Calculated properties

| compound | system | functional | remark | result |
|---|---|---|---|---|
| amorphous SiO2 with 4.1 OH per nm² | reaction Ru(chd)(CO)3 → Ru(chd)(CO)2* + CO (Ru(chd)(CO)3 = tricarbonyl(1,3-cyclohexadiene)ruthenium) at a full inhibitor layer of trimethoxy(propyl)silane (bound by Si(nPr)(OMe)3 + H* → SiC5H13O2* + CH4O; 2.8 per nm²), less one molecule per cell,, 1.45 nm² cell | optB88-vdW//r2SCAN+rVV10 | not checked against measurements; one patch of a glass that a learned potential made; the separated products may be too high; the slab has a lower form | E(separated products) − E(separated reactants) 0.57 eV |
| bare Ru(0001) | reaction CoCp(CO)2 → Co(C5H5)(CO)* + CO* (CoCp(CO)2 = dicarbonyl(cyclopentadienyl)cobalt) at a full inhibitor layer of (dimethylamino)trimethylsilane (bound by SiMe3(NMe2) → SiC5H14N* + ½ H2; 1.9 per nm²), 1.57 nm² cell | optB88-vdW//r2SCAN+rVV10 | not checked against measurements; the inhibitors move aside, over an unknown barrier | reaction energy from the separated reactants to the adsorbed products -2.31 eV |
| CCHCHCHCCHCHC(a) → CCHCHCHC(a) + CHCHC(a) on iodine-precovered rhodium (111) at 3.0 I nm⁻² | cell cross-section 1.01 nm^2 | rev-vdW-DF2 | not checked against measurements | reaction energy relative to isolated adsorbed species, without coadsorbate interactions -0.29 eV |
| amorphous Si3N4 film surface with NH2 and NH site densities of 4.3 and 4.3 nm⁻², respectively | reaction WF6 → WF5* + F* at a full inhibitor layer of acetylacetone (enol) (bound by Hacac + NH2* → C5H7O2* + NH3; 3.4 per nm²), simulation cell cross-section 1.16 nm² | optB88-vdW//r2SCAN+rVV10 | not checked against measurements; its edge-sharing tetrahedra may be unusually reactive; one patch of a glass that a learned potential made; the slab has a lower form | reaction energy from the separated reactants to the adsorbed products 0.22 eV |